DFT results

cubic Nb in Im3̄m, cubic, W_Nb at the 1/2⟨111⟩ edge dislocation, 1/2⟨111⟩(110) slip system, dislocation line along ⟨112⟩, one defect every 8.0 Å along the dislocation
functional: DFT-PBEsol
distance from W to its nearest atom (at the core): 2.65 Å
Löwdin charge of W (at the core): 0.12 e
distance of its best site from the core's centre: 5.9 Å
excess Voronoi volume of its best site in the clean core: -0.4 %

cubic Si in Fd3̄m, cubic, W replacing Si at the 90° Lomer dislocation, Burgers vector 1/2⟨110⟩, line along ⟨110⟩, glide plane (001), core structure: 5/7 ring, one defect per 15.4 Å of line
functional: DFT-r2SCAN
remark: the crystal between the cell's cores is strongly sheared
distance from W to its nearest atom (at the core, charge 0): 2.45 Å
Löwdin charge of W (at the core, charge 0): 0.32 e
Hirshfeld moment of W (at the core, charge 0): 1.19 μB
distance of its best site from the core's centre (charge 0): 6.1 Å
excess Voronoi volume of its best site in the clean core (charge 0): -0.7 %